Calculated properties

SrPtSb [P-6m2], neutral antimony vacancy defect, 24-atom cell, μ$_i$ = μ$_i$(pure element) by DFT (r2SCAN) -> E$_f$ 3.18 eV
MgTi4InC2 [P-6m2], neutral Ti-on-In antisite, 32-atom cell, from the pure elements by PET-OMAD-S (machine-learned potential) -> E$_f$ 1.00 eV
TiRu$_2$IrCo$_4$ [C2/m], neutral titanium vacancy defect, 32-atom cell, μ$_i$ = μ$_i$(pure element) by DFT (r2SCAN) -> E$_f$ -0.12 eV
HgZn$_3$S$_4$ [Pm], neutral sulfur vacancy defect (site 4 of 4), 32-atom cell, μ$_i$ = μ$_i$(pure element) by r2SCAN+rVV10 -> E$_f$ 1.55 eV
TaPd$_9$Ga$_2$ [P4/mmm], neutral antisite palladium on the gallium sublattice, 48-atom cell, μ$_i$ = μ$_i$(pure element) by PET-OMAD-S (machine-learned potential) -> E$_f$ 2.05 eV
Mg$_2$Cd$_3$ZnTe$_6$ [P-4m2], neutral antisite cadmium on the magnesium sublattice, 24-atom cell, μ$_i$ = μ$_i$(pure element) by DFT (PBEsol) -> E$_f$ 0.88 eV
CrNi$_7$ [Fm-3m], neutral interstitial carbon, 32-site supercell, μ_Ni at the Ni-rich limit by PET-OMat-S (machine-learned potential) -> E$_f$ 0.65 eV
Sr$_4$PbO$_5$ [I4], neutral interstitial copper, 30-atom cell, μ$_i$ = μ$_i$(pure element) by DFT (PBEsol) -> E$_f$ 4.00 eV
NbMoN$_2$ [Pmma], neutral nitrogen vacancy defect (next to 2 Mo and 4 Nb), 32-atom cell, μ$_i$ = μ$_i$(pure element) by DFT (PBEsol) -> E$_f$ 2.92 eV
CaNiSi$_3$ [I4mm], neutral calcium vacancy defect, 25-atom cell, μ$_i$ = μ$_i$(pure element) by r2SCAN+rVV10 -> E$_f$ 3.33 eV
NbTi$_5$C$_6$ [P2/m], neutral carbon vacancy defect (site 1 of 4), 24-atom cell, μ$_i$ = μ$_i$(pure element) by TM (remark: doubtful: it includes the strain energy of another functional's geometry) -> E$_f$ 1.15 eV
HfZr$_3$NbN$_5$ [I4mm], neutral hafnium vacancy defect, 50-atom cell, μ$_i$ = μ$_i$(pure element) by PET-OMAD-S (machine-learned potential) (remark: doubtful: the cells may differ in a second way, such as a distortion that only some of them made, so their differences needn't come from the stated change) -> E$_f$ 2.47 eV
β2-Na2ThF6, neutral missing F atom (12-fold site), 27-atom cell, chemical potentials of the pure elements by hybrid DFT (HSE06) (remark: doubtful: it includes the strain energy of another functional's geometry) -> E$_f$ 6.58 eV
W$_2$Mo$_7$Pt$_3$ [Pm], neutral molybdenum vacancy defect (site 3 of 4), 24-atom cell, μ$_i$ = μ$_i$(pure element) by PET-MAD-S 1.6 (machine-learned potential) -> E$_f$ 1.80 eV
Zr$_3$NO [R-3], neutral zirconium vacancy defect, 30-atom cell, μ$_i$ = μ$_i$(pure element) by DFT-LDA (remark: doubtful: it includes the strain energy of another functional's geometry) -> E$_f$ 3.72 eV
MgScNO [P4/mmm], neutral oxygen vacancy defect, 32-atom cell, μ$_i$ = μ$_i$(pure element) by DFT (PBEsol) -> E$_f$ 6.54 eV
Cs$_3$RbCd$_2$Pb$_2$ [Pm], neutral antisite lead on the cadmium sublattice, 32-atom cell, μ$_i$ = μ$_i$(pure element) by hybrid DFT (HSE06) (remark: doubtful: it includes the strain energy of another functional's geometry) -> E$_f$ 0.41 eV
Ca$_2$AsH [Cmcm], neutral arsenic vacancy defect, 32-atom cell, μ$_i$ = μ$_i$(pure element) by DFT (r2SCAN) -> E$_f$ 4.40 eV
Sr$_3$Al$_2$SnO$_9$ [P-3m1], neutral interstitial oxygen, 45-atom cell, μ$_i$ = μ$_i$(pure element) by MACE-MPA-0 (machine-learned potential) -> E$_f$ 1.59 eV
Na$_2$ZnO$_2$ [P2$_1$/c], neutral interstitial oxygen, 40-atom cell, μ$_i$ = μ$_i$(pure element) by r2SCAN+rVV10 -> E$_f$ 0.42 eV
Ti$_2$Nb$_2$CN$_3$ [P4/mmm], neutral antisite nitrogen on the carbon sublattice, 32-atom cell, μ$_i$ = μ$_i$(pure element) by r2SCAN+D3(BJ)-ATM -> E$_f$ -1.37 eV
Ti2CN [P-1], neutral N-on-C antisite (site 1 of 2), 24-atom cell, from the pure elements by hybrid DFT (HSE06) (remark: doubtful: it includes the strain energy of another functional's geometry) -> E$_f$ -1.49 eV
LaScO$_3$ [P-6m2], neutral lanthanum vacancy defect, 45-atom cell, μ$_i$ = μ$_i$(pure element) by SevenNet-l3i5 (machine-learned potential) -> E$_f$ 7.32 eV
In$_4$AlP$_2$As$_3$ [Imm2], neutral phosphorus vacancy defect (next to 4 In), 30-atom cell, μ$_i$ = μ$_i$(pure element) by MACE-MPA-0 (machine-learned potential) -> E$_f$ 2.04 eV